At the r²SCAN+SOC level, the (100) surface of CaRh2Si2 in I4/mmm (8.1 Å film) (remark: doubtful: it includes the strain energy of another functional's geometry) shows a surface energy of 1.8 J/m².
According to MACE-MPA-0 (machine-learned potential), Fe$_3$CrSb$_4$ (10$\bar{1}$0) in P$\bar{3}$m1, trigonal (6.8 Å film) has a surface energy of 0.9 J/m².